Formula, Case, Method, Remark, Result
amorphous SiO2 with 4.1 F per nm², "reaction F* + MoOCl4 → MoOFCl4* (bound by one of its O in the place of that F), 1.45 nm² cell", r²SCAN+rVV10, this method missed its lab check on barriers; one patch of a glass that a learned potential made; the slab has a lower form, "E_TS − E_IS, with the adsorbed state as initial state (IS) 1.43 eV; ΔE‡ relative to the separated reactants 0.74 eV"
amorphous HfO2 film surface with an areal OH density of 6.7/nm², "reaction O-H* + Y(MeCp)3 → O-Y(MeCp)2* + MeCpH (Y(MeCp)3 = tris(methylcyclopentadienyl)yttrium) at a full inhibitor layer of butanethiol (bound by BuSH + OH* → C4H9S* + H2O; 3.3 per nm²), surface cell area 1.19 nm², p = 10 Pa", transition-state theory on r²SCAN+rVV10, "not checked against measurements; a spectator ligand has slipped on or left its metal; a surface atom is drawn up, over an unknown barrier; an unconfirmed saddle; crowded by its periodic images; one patch of a glass that a learned potential made; the separated products may be too high; with estimated vibrations", "log10 of the site-normalized net reaction rate in s⁻¹ at 150 °C, with competing channels neglected -17.9; log10 of the site-normalized net reaction rate in s⁻¹ at 250 °C, with competing channels neglected -15.1; log10 of the site-normalized net reaction rate in s⁻¹ at 350 °C, with competing channels neglected -13.2"
clean (110) facet of W, "reaction [C8H17S]* + MoCl5 → Cl* + [C8H17S]MoCl4* at a full inhibitor layer of 1-octanethiol (bound by OctSH → C8H17S* + ½ H2; 6.1 per nm²), less one molecule per cell,, 1.48 nm² periodic slab model", optB88-vdW//r²SCAN+rVV10, not checked against measurements; the top may be a constrained point on the way into the layer, ΔE‡ relative to the separated reactants -0.42 eV
clean (0001) facet of Ru, "tris(acetylacetonato)ruthenium adsorbed on a full inhibitor layer of acetic acid (bound by AcOH → C2H3O2* + ½ H2; 7.6 per nm²), less one molecule per cell,, surface cell area 1.57 nm², p = 10 Pa", transition-state theory on rev-vdW-DF2//r²SCAN+rVV10, not checked against measurements; with estimated vibrations, "log10 θ_mol,eq (fractional, non-reactive) at 250 °C -7.6"
bare Cu(111), "reaction [C4H9S]* + AlH3(NMe3) → H* + [C4H9S]AlH2(NMe3) (AlH3(NMe3) = trihydrido(trimethylamine)aluminium) at a full inhibitor layer of butanethiol (bound by BuSH → C4H9S* + ½ H2; 6.1 per nm²), less one molecule per cell,, 1.48 nm² cell, gas at 10 Pa", transition-state theory on optB88-vdW//r²SCAN+rVV10, not checked against measurements; with estimated vibrations, "k_B T² d ln k_des/dT for the gaseous product at 250 °C 1.56 eV; 250 °C desorption rate constant of the gaseous product, as log10(k/s⁻¹) 4.1"
bare TiN(100), "reaction Y(MeCp)3 → Y(MeCp)2* + MeCp* (Y(MeCp)3 = tris(methylcyclopentadienyl)yttrium), 1.16 nm² cell", optB88-vdW//r²SCAN+rVV10, not checked against measurements; the path was followed in a higher electronic state, reaction energy from the separated reactants to the adsorbed products -1.36 eV
wurtzite-phase ZnO(0001) hydroxylated to a coverage of 5.6 bridge-bonded OH per nm², "reaction Hf(NMe2)4 → Hf(NMe2)3* + NMe2* (Hf(NMe2)4 = tetrakis(dimethylamido)hafnium) at a full inhibitor layer of butanethiol (bound by BuSH + OH* → C4H9S* + H2O; 5.5 per nm²), surface cell area 1.44 nm², p = 10 Pa", transition-state theory on r²SCAN+rVV10, "not checked against measurements; from a constrained structure, not a true saddle; the polar slab has an unscreened field; with estimated vibrations", log10(ν / s⁻¹) of the reaction out of the adsorbed state at 250 °C 7.7; log10[k(250 °C)/s⁻¹] for the adsorbed precursor state reacting -85.7